At the r2SCAN meta-GGA level, a Zn atom (bonded to 4 O; 2.80 Å from the defect) at an O vacancy (charge 0; the missing O was bonded to 1 In, 2 Ga and 1 Zn; nearest metals In at 1.6 Å, Ga at 1.7 Å, Ga at 2.3 Å, Zn at 2.8 Å and Ga at 3.4 Å) in amorphous 2:3:1 indium-gallium-zinc oxide (remark: not checked against measurements; a learned potential made the glass; with the core hole its sign may differ) shows an initial-state Zn 1s binding-energy shift (relative to its element's mean in the defect-free film) of 0.24 eV and an initial-state Zn 1s binding-energy shift (relative to the same atom without the defect) of 0.22 eV.
At the r2SCAN meta-GGA level, a Zn atom (bonded to 5 O; 3.68 Å from the defect) at an O vacancy with one H 2.9 Å away (charge -1; as H on metal; the missing O was bonded to 1 In and 3 Zn; the metals nearest to the vacant site are Zn at 1.5 Å, Zn at 1.6 Å, Zn at 1.9 Å, In at 2.7 Å and In at 2.9 Å) in amorphous ternary oxide containing indium and zinc in a mole ratio of 1 to 2 (remark: not checked against measurements; a learned potential made the glass; metals trap two of the electrons, and in HSE06 such forms are almost never as stable as charge +1; without the cell's charged background, about 0.2 eV higher per unit of positive charge; with the core hole its sign may differ) shows an initial-state Zn 1s binding-energy shift (relative to its element's mean in the defect-free film) of -0.16 eV and an initial-state Zn 1s binding-energy shift (relative to the same atom without the defect) of 0.15 eV.
At the r2SCAN meta-GGA level, a Zn atom (bonded to 4 O; 2.47 Å from the defect) at interstitial H (charge +1; as a hydroxyl; nearest metals Zn at 2.5 Å, Zn at 2.5 Å, Zn at 2.5 Å, Zn at 2.6 Å and Zn at 2.8 Å) in amorphous 5:1:6 indium-gallium-zinc oxide (remark: not checked against measurements; a learned potential made the glass; includes a lasting rearrangement of the glass; without the cell's charged background, about 0.2 eV higher per unit of positive charge; with the core hole its sign may differ) shows an initial-state Zn 1s binding-energy shift (relative to its element's mean in the defect-free film) of 0.05 eV and an initial-state Zn 1s binding-energy shift (relative to the same atom without the defect) of 0.13 eV.
According to r2SCAN meta-GGA, a Zn atom (with a share of the trapped electrons; neighbours O at 1.96, 2.01 and 2.01 Å; nearest metal Zn at 2.80 Å; 1.48 Å from the defect) at an O vacancy (charge 0; the missing O was bonded to 1 In and 3 Zn; nearest metals Zn at 1.5 Å, Zn at 1.5 Å, In at 2.1 Å, Zn at 2.5 Å and Zn at 3.0 Å) in amorphous ternary oxide containing indium and zinc in a mole ratio of 1 to 3 (remark: not checked against measurements; a learned potential made the glass; it may ionize in a larger cell; with the core hole its sign may differ) has an initial-state Zn 1s binding-energy shift (relative to its element's mean in the defect-free film) of 0.76 eV and an initial-state Zn 1s binding-energy shift (relative to the same atom without the defect) of 0.80 eV.
According to r2SCAN meta-GGA, a Zn atom (bonded to 5 O; 3.62 Å from the defect) at interstitial H (charge +1; as a hydroxyl; nearest metals Ga at 2.5 Å, Ga at 2.6 Å, Ga at 2.7 Å, Zn at 2.9 Å and Ga at 2.9 Å) in amorphous ternary oxide containing gallium and zinc in a mole ratio of 2 to 1 (remark: not checked against measurements; a learned potential made the glass; includes a lasting rearrangement of the glass; without the cell's charged background, about 0.2 eV higher per unit of positive charge; with the core hole its sign may differ) has an initial-state Zn 1s binding-energy shift (relative to its element's mean in the defect-free film) of 0.18 eV and an initial-state Zn 1s binding-energy shift (relative to the same atom without the defect) of -0.01 eV.
According to r2SCAN meta-GGA, a Zn atom (bonded to 4 O; 2.29 Å from the defect) at an O vacancy (charge +2; the missing O was bonded to 1 In and 2 Zn; nearest metals In at 2.2 Å, Zn at 2.3 Å, Zn at 2.5 Å, In at 3.2 Å and In at 3.7 Å) in amorphous ternary oxide containing indium and zinc in a mole ratio of 5 to 1 (remark: not checked against measurements; a learned potential made the glass; without the cell's charged background, about 0.2 eV higher per unit of positive charge; with the core hole its sign may differ) has an initial-state Zn 1s binding-energy shift (relative to its element's mean in the defect-free film) of 0.49 eV and an initial-state Zn 1s binding-energy shift (relative to the same atom without the defect) of 0.46 eV.
According to r2SCAN meta-GGA, a Zn atom (bonded to 4 O; 2.19 Å from the defect) at an O vacancy (charge +2; the missing O was bonded to 4 Zn; nearest metals Zn at 1.9 Å, Zn at 2.0 Å, Zn at 2.2 Å, Zn at 2.5 Å and Zn at 3.4 Å) in amorphous 1:1:4 indium-gallium-zinc oxide (remark: not checked against measurements; a learned potential made the glass; includes a lasting rearrangement of the glass; without the cell's charged background, about 0.2 eV higher per unit of positive charge; with the core hole its sign may differ) has an initial-state Zn 1s binding-energy shift (relative to its element's mean in the defect-free film) of 0.60 eV and an initial-state Zn 1s binding-energy shift (relative to the same atom without the defect) of 0.64 eV.
According to r2SCAN meta-GGA, a Zn atom (bonded to 5 O; 3.38 Å from the defect) at an O vacancy with one H 2.3 Å away (charge -1; as H on metal; the missing O was bonded to 1 Ga and 3 Zn; the metals nearest to the vacant site are Zn at 1.3 Å, Ga at 1.5 Å, Zn at 2.0 Å, Zn at 2.4 Å and Zn at 3.5 Å) in amorphous Ga-Zn oxide (Ga:Zn = 1:5) (remark: not checked against measurements; a learned potential made the glass; metals trap two of the electrons, and in HSE06 such forms are almost never as stable as charge +1; without the cell's charged background, about 0.2 eV higher per unit of positive charge; with the core hole its sign may differ) has an initial-state Zn 1s binding-energy shift (relative to its element's mean in the defect-free film) of 0.09 eV and an initial-state Zn 1s binding-energy shift (relative to the same atom without the defect) of 0.15 eV.
At the r2SCAN meta-GGA level, a Zn atom (bonded to 5 O; to 4 O without the defect; 2.31 Å from the defect) at interstitial H (charge +1; as a hydroxyl; nearest metals Zn at 2.3 Å, Zn at 2.3 Å, Zn at 2.6 Å, In at 2.6 Å and In at 2.8 Å) in amorphous ternary oxide containing indium and zinc in a mole ratio of 1 to 1 (remark: not checked against measurements; a learned potential made the glass; without the cell's charged background, about 0.2 eV higher per unit of positive charge; with the core hole its sign may differ) shows an initial-state Zn 1s binding-energy shift (relative to its element's mean in the defect-free film) of 0.27 eV and an initial-state Zn 1s binding-energy shift (relative to the same atom without the defect) of 0.15 eV.
At the r2SCAN meta-GGA level, a Zn atom (bonded to 4 O; 2.36 Å from the defect) at interstitial H (charge -1; as a hydroxyl; nearest metals Zn at 2.4 Å, Zn at 2.4 Å, Zn at 2.6 Å, Zn at 2.7 Å and Zn at 3.2 Å) in amorphous ternary oxide containing gallium and zinc in a mole ratio of 1 to 1 (remark: not checked against measurements; a learned potential made the glass; metals trap two of the electrons; includes a lasting rearrangement of the glass; without the cell's charged background, about 0.2 eV higher per unit of positive charge; with the core hole its sign may differ) shows an initial-state Zn 1s binding-energy shift (relative to its element's mean in the defect-free film) of 0.32 eV and an initial-state Zn 1s binding-energy shift (relative to the same atom without the defect) of -0.29 eV.
At the r2SCAN meta-GGA level, a Zn atom (bonded to 4 O; 3.20 Å from the defect) at interstitial H (charge +1; as a hydroxyl; nearest metals In at 2.6 Å, Zn at 2.6 Å, In at 2.7 Å, In at 2.7 Å and In at 3.0 Å) in amorphous ternary oxide containing indium and zinc in a mole ratio of 2 to 1 (remark: not checked against measurements; a learned potential made the glass; includes a lasting rearrangement of the glass; without the cell's charged background, about 0.2 eV higher per unit of positive charge; with the core hole its sign may differ) shows an initial-state Zn 1s binding-energy shift (relative to its element's mean in the defect-free film) of 0.05 eV and an initial-state Zn 1s binding-energy shift (relative to the same atom without the defect) of 0.15 eV.
According to r2SCAN meta-GGA, a Zn atom (bonded to 4 O; 3.41 Å from the defect) at an O vacancy (charge +2; the missing O was bonded to 3 In and 1 Zn; nearest metals In at 2.1 Å, In at 2.4 Å, In at 2.7 Å, Zn at 2.8 Å and Zn at 3.4 Å) in amorphous 2:1:3 indium-gallium-zinc oxide (remark: not checked against measurements; a learned potential made the glass; includes a lasting rearrangement of the glass; without the cell's charged background, about 0.2 eV higher per unit of positive charge; with the core hole its sign may differ) has an initial-state Zn 1s binding-energy shift (relative to its element's mean in the defect-free film) of -0.01 eV and an initial-state Zn 1s binding-energy shift (relative to the same atom without the defect) of -0.20 eV.
At the r2SCAN meta-GGA level, a Zn atom (bonded to 4 O; 3.92 Å from the defect) at interstitial H (charge -1; as H on metal; nearest metals In at 1.8 Å, Zn at 1.8 Å, Zn at 2.8 Å, Zn at 2.9 Å and Zn at 3.0 Å) in amorphous ternary oxide containing indium and zinc in a mole ratio of 1 to 5 (remark: not checked against measurements; a learned potential made the glass; usually not the lowest form at this charge; without the cell's charged background, about 0.2 eV higher per unit of positive charge; with the core hole its sign may differ) shows an initial-state Zn 1s binding-energy shift (relative to its element's mean in the defect-free film) of 0.18 eV and an initial-state Zn 1s binding-energy shift (relative to the same atom without the defect) of -0.33 eV.
According to r2SCAN meta-GGA, a Zn atom (bonded to 4 O; 3.47 Å from the defect) at interstitial H (charge -1; as a hydroxyl; nearest metals Ga at 2.3 Å, Ga at 2.5 Å, Ga at 2.5 Å, Zn at 3.0 Å and Zn at 3.5 Å) in amorphous ternary oxide containing gallium and zinc in a mole ratio of 1 to 2 (remark: not checked against measurements; a learned potential made the glass; metals trap two of the electrons, and in HSE06 such forms are almost never as stable as charge +1; without the cell's charged background, about 0.2 eV higher per unit of positive charge; with the core hole its sign may differ) has an initial-state Zn 1s binding-energy shift (relative to its element's mean in the defect-free film) of 0.00 eV and an initial-state Zn 1s binding-energy shift (relative to the same atom without the defect) of -0.13 eV.
According to r2SCAN meta-GGA, a Zn atom (bonded to 4 O; to 3 O without the defect; 3.61 Å from the defect) at an O vacancy with one H 3.7 Å away (charge -1; as H on metal; the missing O was bonded to 2 Ga and 1 Zn; the metals nearest to the vacant site are Zn at 1.4 Å, In at 1.9 Å, Zn at 2.3 Å, Ga at 3.0 Å and Zn at 3.3 Å) in amorphous 1:1:2 indium-gallium-zinc oxide (remark: not checked against measurements; a learned potential made the glass; metals trap two of the electrons, and in HSE06 such forms are almost never as stable as charge +1; without the cell's charged background, about 0.2 eV higher per unit of positive charge; with the core hole its sign may differ) has an initial-state Zn 1s binding-energy shift (relative to its element's mean in the defect-free film) of -0.04 eV and an initial-state Zn 1s binding-energy shift (relative to the same atom without the defect) of -0.60 eV.
At the r2SCAN meta-GGA level, a Zn atom (bonded to 4 O; 2.97 Å from the defect) at interstitial H (charge -1; as a hydroxyl; nearest metals Zn at 2.2 Å, Ga at 2.6 Å, Ga at 2.7 Å, Ga at 2.8 Å and Ga at 2.9 Å) in amorphous ternary oxide containing gallium and zinc in a mole ratio of 5 to 1 (remark: not checked against measurements; a learned potential made the glass; metals trap two of the electrons; includes a lasting rearrangement of the glass; without the cell's charged background, about 0.2 eV higher per unit of positive charge; with the core hole its sign may differ) shows an initial-state Zn 1s binding-energy shift (relative to its element's mean in the defect-free film) of -0.14 eV and an initial-state Zn 1s binding-energy shift (relative to the same atom without the defect) of 0.10 eV.
At the r2SCAN meta-GGA level, a Zn atom (bonded to 4 O; 2.40 Å from the defect) at two interstitial H from a split H2 (charge 0; as one H on metal and a hydroxyl; the metals nearest to either H are In at 1.7 Å, Zn at 2.4 Å, Zn at 2.4 Å, In at 2.8 Å and Zn at 3.4 Å) in InGaZnO4 (amorphous, low density, 4.75 g/cm³) (remark: not checked against measurements; a learned potential made the glass; the structure isn't a minimum in HSE06; with the core hole its sign may differ) shows an initial-state Zn 1s binding-energy shift (relative to its element's mean in the defect-free film) of 0.72 eV and an initial-state Zn 1s binding-energy shift (relative to the same atom without the defect) of 0.46 eV.
At the r2SCAN meta-GGA level, a Zn atom (with a share of the trapped electrons; neighbours O at 1.94 and 1.98 Å; nearest metal Zn at 2.43 Å; 3.74 Å from the defect) at an O vacancy holding one H (charge -1; as H on metal; the missing O was bonded to 2 Ga and 2 Zn; nearest metals Ga at 1.8 Å, Zn at 2.2 Å, Ga at 2.4 Å, Zn at 3.3 Å and Ga at 3.6 Å) in amorphous In-Ga-Zn oxide (In:Ga:Zn = 1:3:2) (remark: not checked against measurements; a learned potential made the glass; metals trap two of the electrons, and in HSE06 such forms are almost never as stable as charge +1; without the cell's charged background, about 0.2 eV higher per unit of positive charge; with the core hole its sign may differ) shows an initial-state Zn 1s binding-energy shift (relative to its element's mean in the defect-free film) of 1.21 eV and an initial-state Zn 1s binding-energy shift (relative to the same atom without the defect) of 0.90 eV.
According to r2SCAN meta-GGA, a Zn atom (bonded to 4 O; 3.17 Å from the defect) at interstitial H (charge -1; as a hydroxyl; nearest metals Zn at 2.3 Å, In at 2.6 Å, Ga at 2.8 Å, In at 2.9 Å and Zn at 3.0 Å) in amorphous 5:1:3 indium-gallium-zinc oxide (remark: not checked against measurements; a learned potential made the glass; it may ionize in a larger cell; metals trap two of the electrons, and in HSE06 such forms are almost never as stable as charge +1; without the cell's charged background, about 0.2 eV higher per unit of positive charge; with the core hole its sign may differ) has an initial-state Zn 1s binding-energy shift (relative to its element's mean in the defect-free film) of -0.45 eV and an initial-state Zn 1s binding-energy shift (relative to the same atom without the defect) of -0.19 eV.
According to r2SCAN meta-GGA, a Zn atom (bonded to 4 O; to 3 O without the defect; 3.68 Å from the defect) at an O vacancy holding two H (charge 0; as two H on metals; the missing O was bonded to 3 In and 1 Zn; nearest metals In at 2.1 Å, In at 2.1 Å, Zn at 2.3 Å, In at 2.5 Å and Zn at 2.9 Å) in amorphous In-Ga-Zn oxide (In:Ga:Zn = 3:1:1) (remark: not checked against measurements; a learned potential made the glass; with the core hole its sign may differ) has an initial-state Zn 1s binding-energy shift (relative to its element's mean in the defect-free film) of 0.32 eV and an initial-state Zn 1s binding-energy shift (relative to the same atom without the defect) of -0.32 eV.
At the r2SCAN meta-GGA level, a Zn atom (bonded to 4 O; 3.65 Å from the defect) at an O vacancy (charge +2; the missing O was bonded to 2 In and 1 Ga; nearest metals Ga at 2.0 Å, In at 2.4 Å, In at 2.4 Å, Zn at 3.1 Å and Ga at 3.3 Å) in amorphous 2:1:2 indium-gallium-zinc oxide (remark: not checked against measurements; a learned potential made the glass; without the cell's charged background, about 0.2 eV higher per unit of positive charge; with the core hole its sign may differ) shows an initial-state Zn 1s binding-energy shift (relative to its element's mean in the defect-free film) of 0.29 eV and an initial-state Zn 1s binding-energy shift (relative to the same atom without the defect) of 0.09 eV.
According to r2SCAN meta-GGA, a Zn atom (bonded to 4 O; 3.97 Å from the defect) at interstitial H (charge -1; as a hydroxyl; nearest metals Ga at 2.5 Å, Zn at 2.7 Å, Ga at 2.8 Å, Zn at 2.9 Å and In at 2.9 Å) in amorphous 1:3:6 indium-gallium-zinc oxide (remark: not checked against measurements; a learned potential made the glass; metals trap two of the electrons, and in HSE06 such forms are almost never as stable as charge +1; includes a lasting rearrangement of the glass; without the cell's charged background, about 0.2 eV higher per unit of positive charge; with the core hole its sign may differ) has an initial-state Zn 1s binding-energy shift (relative to its element's mean in the defect-free film) of -0.21 eV and an initial-state Zn 1s binding-energy shift (relative to the same atom without the defect) of 0.05 eV.
At the r2SCAN meta-GGA level, a Zn atom (bonded to 4 O; 2.92 Å from the defect) at an O vacancy with one H 3.5 Å away (charge -1; as H on metal; the missing O was bonded to 3 In and 1 Zn; the metals nearest to the vacant site are In at 1.9 Å, In at 2.2 Å, In at 2.2 Å, In at 2.4 Å and Zn at 2.9 Å) in amorphous 4:2:3 indium-gallium-zinc oxide (remark: not checked against measurements; a learned potential made the glass; it may ionize in a larger cell; metals trap two of the electrons, and in HSE06 such forms are almost never as stable as charge +1; without the cell's charged background, about 0.2 eV higher per unit of positive charge; with the core hole its sign may differ) shows an initial-state Zn 1s binding-energy shift (relative to its element's mean in the defect-free film) of -0.35 eV and an initial-state Zn 1s binding-energy shift (relative to the same atom without the defect) of 0.27 eV.
At the r2SCAN meta-GGA level, a Zn atom (neighbours O at 1.86, 1.94, 2.05 and 2.12 Å; nearest metal Zn at 2.71 Å; 2.72 Å from the defect) at an O vacancy (charge +2; the missing O was bonded to 2 In, 1 Ga and 1 Zn; nearest metals In at 2.1 Å, Ga at 2.4 Å, In at 2.7 Å, Zn at 2.7 Å and In at 3.5 Å) in amorphous 2:1:1 indium-gallium-zinc oxide (remark: not checked against measurements; a learned potential made the glass; without the cell's charged background, about 0.2 eV higher per unit of positive charge; with the core hole its sign may differ) shows an initial-state Zn 1s binding-energy shift (relative to its element's mean in the defect-free film) of -0.05 eV and an initial-state Zn 1s binding-energy shift (relative to the same atom without the defect) of 0.41 eV.